{"compound": "orthorhombic ZnAlAsS", "space_group": "No. 25", "method": "r²SCAN", "ρ [g/cc]": 3.90, "energy relative to competing phases [meV atom⁻¹]": 45, "cohesive energy [eV atom⁻¹]": 3.48}
{"compound": "Ag2AlBS4", "space_group": "I-4", "method": "r²SCAN", "ρ [g/cc]": 4.25, "energy relative to competing phases [meV atom⁻¹]": 28, "cohesive energy [eV atom⁻¹]": 4.03}
{"compound": "orthorhombic Mn5Co6Al", "space_group": "No. 65", "method": "r²SCAN", "ρ [g/cc]": 7.95, "energy relative to competing phases [meV atom⁻¹]": 50, "cohesive energy [eV atom⁻¹]": 4.20, "N(E_F) [per eV per atom]": 0.58}
{"compound": "orthorhombic HgTl2In", "space_group": "No. 65", "method": "r²SCAN", "ρ [g/cc]": 10.58, "energy relative to competing phases [meV atom⁻¹]": 40, "cohesive energy [eV atom⁻¹]": 1.74, "N(E_F) [per eV per atom]": 0.49}
{"compound": "orthorhombic ordered CdTe0.25Se0.75", "space_group": "No. 25", "method": "r²SCAN+rVV10", "ρ [g/cc]": 5.66, "energy relative to competing phases [meV atom⁻¹]": 8, "cohesive energy [eV atom⁻¹]": 2.64}
{"compound": "BiMn2O6", "space_group": "P-31m", "method": "r²SCAN", "ρ [g/cc]": 6.89, "energy relative to competing phases [meV atom⁻¹]": -7, "cohesive energy [eV atom⁻¹]": 4.60, "N(E_F) [per eV per atom]": 0.10}
{"compound": "Zn4TeS3", "space_group": "P-43m", "method": "r²SCAN+rVV10", "ρ [g/cc]": 4.71, "energy relative to competing phases [meV atom⁻¹]": 54, "cohesive energy [eV atom⁻¹]": 3.12}
{"compound": "AgAl3As2Se2", "space_group": "P-4m2", "method": "r²SCAN", "ρ [g/cc]": 4.34, "energy relative to competing phases [meV atom⁻¹]": 19, "cohesive energy [eV atom⁻¹]": 3.72}
{"compound": "rhombohedral Sc3Se2S2", "space_group": "No. 166", "method": "r²SCAN", "ρ [g/cc]": 3.88, "energy relative to competing phases [meV atom⁻¹]": 101, "cohesive energy [eV atom⁻¹]": 5.29, "N(E_F) [per eV per atom]": 0.27}
{"compound": "ThPt3B", "space_group": "P4mm", "method": "r²SCAN", "ρ [g/cc]": 16.50, "energy relative to competing phases [meV atom⁻¹]": -28, "cohesive energy [eV atom⁻¹]": 6.83, "N(E_F) [per eV per atom]": 0.51}
{"compound": "tetragonal CaHfPt", "space_group": "No. 129", "method": "r²SCAN+rVV10", "ρ [g/cc]": 9.22, "energy relative to competing phases [meV atom⁻¹]": 28, "cohesive energy [eV atom⁻¹]": 5.80, "N(E_F) [per eV per atom]": 0.77}
{"compound": "orthorhombic scandium(III) selenide", "space_group": "No. 70", "method": "r²SCAN", "ρ [g/cc]": 4.48, "energy relative to competing phases [meV atom⁻¹]": -100, "cohesive energy [eV atom⁻¹]": 5.10, "experiment": "density 4.55 g/cm³ (Sc2S3 type, orthorhombic, 298 K), cohesive energy 4.91 eV per atom (heats of formation)"}
{"compound": "monoclinic Mo3Al2Si4", "space_group": "No. 5", "method": "r²SCAN", "ρ [g/cc]": 6.04, "energy relative to competing phases [meV atom⁻¹]": 2, "cohesive energy [eV atom⁻¹]": 5.19, "N(E_F) [per eV per atom]": 0.49}
{"compound": "Hf5TaFe6", "space_group": "Cmmm", "method": "r²SCAN", "ρ [g/cc]": 12.80, "energy relative to competing phases [meV atom⁻¹]": 73, "cohesive energy [eV atom⁻¹]": 5.77, "N(E_F) [per eV per atom]": 0.34}
{"compound": "orthorhombic V4AlSn", "space_group": "No. 65", "method": "r²SCAN", "ρ [g/cc]": 6.32, "energy relative to competing phases [meV atom⁻¹]": 31, "cohesive energy [eV atom⁻¹]": 4.45, "N(E_F) [per eV per atom]": 0.82}
{"compound": "triclinic CdBiAs", "space_group": "No. 1", "method": "r²SCAN+rVV10", "ρ [g/cc]": 8.02, "energy relative to competing phases [meV atom⁻¹]": 157, "cohesive energy [eV atom⁻¹]": 2.24, "N(E_F) [per eV per atom]": 0.28}